Simulation summary

| Crystal | Case | Functional | Remark | Core-level O 1s binding energy (from the vacuum level of the adsorbate-free surface, calibrated to one measured line) [eV] | Core-level O 1s binding-energy shift (relative to the substrate's own line) [eV] |
|---|---|---|---|---|---|
| dried non-crystalline SiO2 with strained, surface-exposed Si and free OH at an areal density of 1.4 nm⁻² | surface O atom (bonded to Si, and to Mo of the adsorbate; 0.9 Å below the adsorbate-free surface's top heavy atom) beside reacted Mo(NMe2)4 (split into C6H18MoN3 (on O) and C2H6N (on Si)), surface coverage 0.69 nm⁻² | PBEsol ΔSCF on r2SCAN+rVV10 geometries | its lab check passed, but had no case like this; one small patch, and a learned potential made the glass; the surface is metastable, as it has a lower form; other products may be lower | 535.30 | -2.87 |